crystal; case; functional; remark; ΔE(9→6), negative when favorable [eV]
clean Ge(001)-(2×1) under −3.0% biaxial strain; neutral Al atom on Ge's site, surface supercell of 1.20 nm²; HSE06-D3(BJ)//r²SCAN+rVV10; r2SCAN+rVV10 missed its lab check; -0.02
clean Si(001)-2×1, strained by −3.0% in its plane; neutral Ga atom on Si's site, 2.22 nm² cell; r²SCAN+rVV10; "this method missed its lab check; may include the trapping of the dopant's carrier"; -0.03
clean Si(001) (2×1) with two atomic layers of Ge on top; neutral S atom on Si's site, surface supercell of 2.36 nm²; HSE06-D3(BJ)//r²SCAN+rVV10; "r2SCAN+rVV10 missed its lab check; includes a rearrangement of the surface; its electronic state is in doubt; may include the trapping of the dopant's carrier; the dopant has lost some of that site's bonds"; -0.28
clean Si(001)-2×1; neutral S atom on Si's site, 2.36 nm² cell; RPBE//r²SCAN+rVV10; "r2SCAN+rVV10 missed its lab check; the dopant has lost some of that site's bonds; the reference's carrier lies at the surface, so it depends on that one's depth"; -0.14